DFT results

* monoclinic CaAu<sub>8</sub>Zn<sub>2</sub> (C2/m, #12): r²SCAN absorptive part of the interband relative permittivity at 3 eV 7.2, absorptive part of the interband relative permittivity at 5 eV 4.9
* orthorhombic PdCuAg<sub>2</sub> (Pmma, #51): r²SCAN absorptive part of the interband relative permittivity at 3 eV 8.1, absorptive part of the interband relative permittivity at 5 eV 4.2
* tetragonal HfZrMoPd (P4mm, #99): r²SCAN absorptive part of the interband relative permittivity at 3 eV 19, absorptive part of the interband relative permittivity at 5 eV 11
* Au6GaSb2 (C2/m): r²SCAN absorptive part of the interband relative permittivity at 3 eV 9.5, absorptive part of the interband relative permittivity at 5 eV 5.0
* orthorhombic BaPtBiAs (Cmcm, #63): r²SCAN+rVV10 absorptive part of the interband relative permittivity at 3 eV 8.8, absorptive part of the interband relative permittivity at 5 eV 8.8
* BaPd5Sn3 (Cmcm): r²SCAN absorptive part of the interband relative permittivity at 3 eV 7.8, absorptive part of the interband relative permittivity at 5 eV 5.5
* tetragonal Ga<sub>2</sub>SnSb (I-42d, #122): r²SCAN+rVV10 absorptive part of the interband relative permittivity at 3 eV 12, absorptive part of the interband relative permittivity at 5 eV 9.9
* monoclinic Na<sub>2</sub>AsS<sub>2</sub> (C2/m, #12): r²SCAN absorptive part of the interband relative permittivity at 3 eV 1.0, absorptive part of the interband relative permittivity at 5 eV 4.1
* hexagonal Ba<sub>5</sub>Ga<sub>5</sub>Si (P-6m2, #187): r²SCAN absorptive part of the interband relative permittivity at 0.5 eV 8.4, absorptive part of the interband relative permittivity at 0.75 eV 16, absorptive part of the interband relative permittivity at 1 eV 20, absorptive part of the interband relative permittivity at 1.25 eV 28, absorptive part of the interband relative permittivity at 1.5 eV 20, absorptive part of the interband relative permittivity at 2 eV 20
* rhombohedral La<sub>3</sub>NiRh<sub>6</sub>Pt<sub>2</sub> (R-3m, #166): r²SCAN absorptive part of the interband relative permittivity at 0.5 eV 66, absorptive part of the interband relative permittivity at 0.75 eV 67, absorptive part of the interband relative permittivity at 1 eV 55, absorptive part of the interband relative permittivity at 1.25 eV 50, absorptive part of the interband relative permittivity at 1.5 eV 43, absorptive part of the interband relative permittivity at 2 eV 25
* PaN (Fm-3m): r²SCAN absorptive part of the interband relative permittivity at 0.5 eV 13, absorptive part of the interband relative permittivity at 0.75 eV 20, absorptive part of the interband relative permittivity at 1 eV 16, absorptive part of the interband relative permittivity at 1.25 eV 14, absorptive part of the interband relative permittivity at 1.5 eV 14, absorptive part of the interband relative permittivity at 2 eV 13
* hexagonal MgTi<sub>4</sub>GaC<sub>2</sub> (P-6m2, #187): r²SCAN absorptive part of the interband relative permittivity at 0.5 eV 37, absorptive part of the interband relative permittivity at 0.75 eV 37, absorptive part of the interband relative permittivity at 1 eV 27, absorptive part of the interband relative permittivity at 1.25 eV 20, absorptive part of the interband relative permittivity at 1.5 eV 17, absorptive part of the interband relative permittivity at 2 eV 16
* rhombohedral Ni<sub>3</sub>AuBi<sub>8</sub> (R-3, #148): r²SCAN absorptive part of the interband relative permittivity at 3 eV 15, absorptive part of the interband relative permittivity at 5 eV 5.5
* tetragonal Ta<sub>2</sub>Nb<sub>2</sub>Rh (I4/mmm, #139): r²SCAN absorptive part of the interband relative permittivity at 3 eV 15, absorptive part of the interband relative permittivity at 5 eV 14
* tetragonal LaBi<sub>2</sub>Cu<sub>2</sub>O<sub>4</sub>Te<sub>2</sub> (I4/mmm, #139): r²SCAN+rVV10 absorptive part of the interband relative permittivity at 0.5 eV 3.5, absorptive part of the interband relative permittivity at 0.75 eV 3.7, absorptive part of the interband relative permittivity at 1 eV 6.6, absorptive part of the interband relative permittivity at 1.25 eV 3.1, absorptive part of the interband relative permittivity at 1.5 eV 1.7, absorptive part of the interband relative permittivity at 2 eV 3.2
* tetragonal NbNi<sub>8</sub>RhAl<sub>2</sub> (P4/mmm, #123): r²SCAN absorptive part of the interband relative permittivity at 0.5 eV 39, absorptive part of the interband relative permittivity at 0.75 eV 49, absorptive part of the interband relative permittivity at 1 eV 54, absorptive part of the interband relative permittivity at 1.25 eV 59, absorptive part of the interband relative permittivity at 1.5 eV 57, absorptive part of the interband relative permittivity at 2 eV 33
* orthorhombic Ta<sub>2</sub>Au (Fmmm, #69): r²SCAN absorptive part of the interband relative permittivity at 3 eV 17, absorptive part of the interband relative permittivity at 5 eV 13
* monoclinic La<sub>2</sub>YNi<sub>4</sub>Ga<sub>2</sub> (C2/m, #12): r²SCAN absorptive part of the interband relative permittivity at 0.5 eV 85, absorptive part of the interband relative permittivity at 0.75 eV 59, absorptive part of the interband relative permittivity at 1 eV 37, absorptive part of the interband relative permittivity at 1.25 eV 25, absorptive part of the interband relative permittivity at 1.5 eV 22, absorptive part of the interband relative permittivity at 2 eV 20
* orthorhombic Au<sub>3</sub>Zn (Cmce, #64): r²SCAN absorptive part of the interband relative permittivity at 3 eV 8.6, absorptive part of the interband relative permittivity at 5 eV 4.7
* hexagonal ScTe (P6<sub>3</sub>/mmc, #194): r²SCAN absorptive part of the interband relative permittivity at 0.5 eV 66, absorptive part of the interband relative permittivity at 0.75 eV 55, absorptive part of the interband relative permittivity at 1 eV 26, absorptive part of the interband relative permittivity at 1.25 eV 14, absorptive part of the interband relative permittivity at 1.5 eV 8.8, absorptive part of the interband relative permittivity at 2 eV 3.2
* hexagonal YRhGe (P-62m, #189): r²SCAN absorptive part of the interband relative permittivity at 3 eV 14, absorptive part of the interband relative permittivity at 5 eV 8.2
* orthorhombic PdN<sub>2</sub>Se (Cmcm, #63): r²SCAN+rVV10 absorptive part of the interband relative permittivity at 0.5 eV 0.04, absorptive part of the interband relative permittivity at 0.75 eV 0.38, absorptive part of the interband relative permittivity at 1 eV 3.8, absorptive part of the interband relative permittivity at 1.25 eV 6.4, absorptive part of the interband relative permittivity at 1.5 eV 6.5, absorptive part of the interband relative permittivity at 2 eV 5.3
* HfZr5Al2 (Pbam): r²SCAN absorptive part of the interband relative permittivity at 0.5 eV 72, absorptive part of the interband relative permittivity at 0.75 eV 62, absorptive part of the interband relative permittivity at 1 eV 51, absorptive part of the interband relative permittivity at 1.25 eV 39, absorptive part of the interband relative permittivity at 1.5 eV 32, absorptive part of the interband relative permittivity at 2 eV 22
* Ti2Pd8Au (C2/m): r²SCAN absorptive part of the interband relative permittivity at 0.5 eV 85, absorptive part of the interband relative permittivity at 0.75 eV 48, absorptive part of the interband relative permittivity at 1 eV 42, absorptive part of the interband relative permittivity at 1.25 eV 38, absorptive part of the interband relative permittivity at 1.5 eV 36, absorptive part of the interband relative permittivity at 2 eV 30
* tetragonal FeNiPdPt (I-4m2, #119): r²SCAN absorptive part of the interband relative permittivity at 3 eV 14, absorptive part of the interband relative permittivity at 5 eV 5.8
* Ni2PdGa3 (P4/mmm): r²SCAN absorptive part of the interband relative permittivity at 3 eV 8.5, absorptive part of the interband relative permittivity at 5 eV 11
* B20 FeGe (P2<sub>1</sub>3, #198): r²SCAN absorptive part of the interband relative permittivity at 0.5 eV 56, absorptive part of the interband relative permittivity at 0.75 eV 36, absorptive part of the interband relative permittivity at 1 eV 24, absorptive part of the interband relative permittivity at 1.25 eV 25, absorptive part of the interband relative permittivity at 1.5 eV 24, absorptive part of the interband relative permittivity at 2 eV 22
* Sr2ZnBi5 (I4mm): r²SCAN+rVV10 absorptive part of the interband relative permittivity at 3 eV 8.7, absorptive part of the interband relative permittivity at 5 eV 5.5
* tetragonal La<sub>2</sub>Ni<sub>4</sub>AlSi<sub>3</sub> (P-4m2, #115): r²SCAN absorptive part of the interband relative permittivity at 3 eV 11, absorptive part of the interband relative permittivity at 5 eV 9.2
* rhombohedral Ta<sub>2</sub>NiAl<sub>3</sub> (R-3m, #166): r²SCAN absorptive part of the interband relative permittivity at 0.5 eV 53, absorptive part of the interband relative permittivity at 0.75 eV 28, absorptive part of the interband relative permittivity at 1 eV 32, absorptive part of the interband relative permittivity at 1.25 eV 30, absorptive part of the interband relative permittivity at 1.5 eV 27, absorptive part of the interband relative permittivity at 2 eV 20
* cubic CaNi<sub>4</sub>In (F-43m, #216): r²SCAN absorptive part of the interband relative permittivity at 3 eV 7.4, absorptive part of the interband relative permittivity at 5 eV 6.5
* tetragonal PaC<sub>2</sub> (I4/mmm, #139): r²SCAN absorptive part of the interband relative permittivity at 0.5 eV 57, absorptive part of the interband relative permittivity at 0.75 eV 14, absorptive part of the interband relative permittivity at 1 eV 5.1, absorptive part of the interband relative permittivity at 1.25 eV 2.7, absorptive part of the interband relative permittivity at 1.5 eV 4.0, absorptive part of the interband relative permittivity at 2 eV 10